First-principles data

Compound	Symmetry	Method	Remark	Result
MoTeS on MoSSe	-	r²SCAN+rVV10 with HSE06 band edges	this method failed a lab check: barrier for holes	valence band offset of MoSSe with respect to MoTeS 0.590 eV
chalcopyrite MgGeAs<sub>2</sub>(100) on rhombohedral MgCN<sub>2</sub>(01-12)	-	r²SCAN+rVV10 with HSE06 band edges	-	valence band offset of MgGeAs<sub>2</sub> with respect to MgCN<sub>2</sub> 1.89 eV; conduction band offset of MgGeAs<sub>2</sub> with respect to MgCN<sub>2</sub> -1.63 eV
ErIrB<sub>4</sub>	Pbam	r²SCAN	-	cell volume per atom 10.1 A^3/atom
α-Ga(001)/trigonal SnSe<sub>2</sub>(0001) interface	-	r²SCAN+rVV10	this method failed a lab check: work of separation	work of separation 0.648 J m-2
fcc Ag(100)/hexagonal HfB<sub>2</sub>(11-20) interface, coincidence cell 3	-	r²SCAN+rVV10	-	work of separation 2.73 J m-2; d<sub>min</sub> (film–substrate) 2.38 Å; work function of Ag minus that of HfB<sub>2</sub> -0.163 eV
cubic InP(100) on tetragonal BiOF(001)	-	r²SCAN+rVV10 with HSE06 band edges	-	valence band offset of InP with respect to BiOF 3.07 eV; conduction band offset of InP with respect to BiOF 0.247 eV
rock-salt CdO(100)/tetragonal TeO<sub>2</sub>(101) interface	-	r²SCAN+rVV10	-	work of separation 0.720 J m-2; d<sub>min</sub> (film–substrate) 2.10 Å; dipole potential step across the interface -0.695 eV
NaMgZnAlS4	I-4	r²SCAN	-	enthalpy of formation -1.33 eV/atom
film of cubic TiN(100) on rhombohedral BaGeF<sub>6</sub>(11-20)	-	r²SCAN+rVV10 with HSE06 band edges	this method failed a lab check: a barrier's change between two metals on one substrate	n-type Schottky barrier 0.711 eV; p-type Schottky barrier 7.84 eV
P-4m2 InGaP2(100) [zincblende (110)] on Ama2 Sr2SnS4(010)	-	r²SCAN+rVV10 with HSE06 band edges	-	valence band offset of InGaP<sub>2</sub> with respect to Sr<sub>2</sub>SnS<sub>4</sub> 1.66 eV; conduction band offset of InGaP<sub>2</sub> with respect to Sr<sub>2</sub>SnS<sub>4</sub> -0.149 eV
interface between Ir(001) and HfGeO<sub>4</sub>(001) (scheelite type)	-	r²SCAN+rVV10	this method failed a lab check: a work of adhesion's change between two substrates	work of separation 1.59 J m-2; work of adhesion (capped at twice the metal surface energy) 1.59 J m-2; equilibrium wetting angle θ<sub>eq</sub> 124 deg
cubic KBr(100) on trigonal MgBr<sub>2</sub>(0001)	-	r²SCAN+rVV10 with HSE06 band edges	-	valence band offset of KBr with respect to MgBr<sub>2</sub> 1.43 eV; conduction band offset of KBr with respect to MgBr<sub>2</sub> 1.49 eV